{"compound": "AlNi6Zr", "space_group": "P4/mmm", "method": "r²SCAN", "volume dependence of the magnetic moment, ∂ln m/∂ln V": 1.41, "bulk modulus [GPa]": 195}
{"compound": "Mn3Ti5", "space_group": "P4/mmm", "method": "r²SCAN", "volume dependence of the magnetic moment, ∂ln m/∂ln V": 5.41, "bulk modulus [GPa]": 122}
{"compound": "NiRhIr2", "space_group": "Pmm2", "method": "r²SCAN", "volume dependence of the magnetic moment, ∂ln m/∂ln V": 12.1, "bulk modulus [GPa]": 301}
{"compound": "BiTi8O7", "space_group": "Cmmm", "method": "r²SCAN", "volume dependence of the magnetic moment, ∂ln m/∂ln V": 3.90, "bulk modulus [GPa]": 164}
{"compound": "TaMnNi", "space_group": "Imma", "method": "r²SCAN", "volume dependence of the magnetic moment, ∂ln m/∂ln V": 1.68, "bulk modulus [GPa]": 184}
{"compound": "Al3Fe4V2", "space_group": "P-3m1", "method": "r²SCAN", "volume dependence of the magnetic moment, ∂ln m/∂ln V": 2.54, "bulk modulus [GPa]": 144}
{"compound": "RhNi4Y", "space_group": "Cmmm", "method": "r²SCAN", "volume dependence of the magnetic moment, ∂ln m/∂ln V": 2.98, "bulk modulus [GPa]": 164}
{"compound": "Mn2Rb3Cl7", "space_group": "I4/mmm", "method": "r²SCAN+U+rVV10", "volume dependence of the magnetic moment, ∂ln m/∂ln V": 0.09, "bulk modulus [GPa]": 29.0}
{"compound": "perovskite NiDyO3", "space_group": "Pnma", "method": "r²SCAN+U", "remark": "4f moments left out", "volume dependence of the magnetic moment, ∂ln m/∂ln V": 1.20, "bulk modulus [GPa]": 190}
{"compound": "Fe3Ho2Si5", "space_group": "P4/mnc", "method": "r²SCAN", "remark": "4f moments left out", "volume dependence of the magnetic moment, ∂ln m/∂ln V": 8.18, "bulk modulus [GPa]": 137}
{"compound": "Ca5Si2As", "space_group": "I4/mcm", "method": "r²SCAN", "volume dependence of the magnetic moment, ∂ln m/∂ln V": -0.22, "bulk modulus [GPa]": 44.2}
{"compound": "Sn6Sc5Y5", "space_group": "Amm2", "method": "r²SCAN", "volume dependence of the magnetic moment, ∂ln m/∂ln V": 4.25, "bulk modulus [GPa]": 70.4}
{"compound": "Ba3Ca4Mg", "space_group": "P4/mmm", "method": "r²SCAN", "volume dependence of the magnetic moment, ∂ln m/∂ln V": -0.07, "bulk modulus [GPa]": 13.3}
{"compound": "ordered Ni3Ga0.5Al0.5", "space_group": "P4/mmm", "method": "r²SCAN", "volume dependence of the magnetic moment, ∂ln m/∂ln V": 1.04, "bulk modulus [GPa]": 203}
{"compound": "YAg3Ti4O12", "space_group": "Im-3", "method": "r²SCAN", "volume dependence of the magnetic moment, ∂ln m/∂ln V": 0.34, "bulk modulus [GPa]": 213}
{"compound": "PtCoW2", "space_group": "I4/mmm", "method": "r²SCAN", "volume dependence of the magnetic moment, ∂ln m/∂ln V": 2.83, "bulk modulus [GPa]": 281}